Calculated properties

| Formula | System | Method | Remark | Result |
|---|---|---|---|---|
| reaction Ti(N(CH3)2)2(C2H5)Cl* → Ti(N(CH3)2)2Cl* + C2H5* on Al-terminated Al3Ti(110) | - | r2SCAN+rVV10//rev-vdW-DF2 | the same calculation in rev-vdW-DF2 missed its lab check; may include the slab's own magnetism | activation energy (Ea) relative to the adsorbed reactant state 0.66 eV |
| oxidative attack of H2O2 on the Si–Si bond of Si(OH)3–SiH3 (a cluster representing silicon) in water | 2 more waters included explicitly, 1 mol dm⁻³ etchant, oxidation proceeds stepwise | DLPNO-CCSD(T)/CBS//B3LYP-D4 plus ωB97M-V/SMD solvation | this method missed its lab check | ΔG(separated reactants → reactant complex) at 25 °C 17.9 kJ mol⁻¹; Gibbs free energy of the first intermediate (adduct) relative to the separated reactants at 25 °C 88.0 kJ mol⁻¹; ΔG(separated reactants → adduct Int2) at 25 °C 58.7 kJ mol⁻¹; Gibbs energy of the third transition state relative to the separated reactants (Si-O forms, Si-Si breaks, O-O breaks and H transfer, 25 °C) 86.8 kJ/mol; Gibbs free energy of the product complex relative to the separated reactants at 25 °C -546.9 kJ mol⁻¹ |
| GaN (wurtzite), Mg content 16.7% and Ge content 16.7% of cation sites | no applied stress, one SQS realization with cell contents Ga32Mg8Ge8N48, uniformly poled (one domain) | DFT-PBEsol | the same calculation in r2SCAN+rVV10 missed its lab check | piezoelectric tensor component d33 3.6 pm/V; piezoelectric tensor component d31 -1.8 pm/V; piezoelectric tensor component d15 -3.6 pm/V; piezoelectric strain coefficient d33,f of a laterally clamped film, along c 2.59 pm/V |
| amorphous Ta2O5 with 4.7 OH per 100 Å² of surface | reaction O-H* + MoOCl4 → O-MoCl4(OH)*, 1.27 nm² slab cell, gas phase at 10 Pa | transition-state theory on r2SCAN+rVV10 | this method missed its lab check on sticking probabilities; includes a surface proton's move; one patch of a glass that a learned potential made; the product can fall back, so it assumes a further step that takes 1 s; the slab has a lower form; with estimated vibrations | common logarithm of the net per-site reaction rate in s⁻¹ at 150 °C, competition from other reactions ignored -7.7; common logarithm of the net per-site reaction rate in s⁻¹ at 250 °C, competition from other reactions ignored -6.4; common logarithm of the net per-site reaction rate in s⁻¹ at 350 °C, competition from other reactions ignored -6.3; common logarithm of the net per-site reaction rate in s⁻¹ at 450 °C, competition from other reactions ignored -7.3 |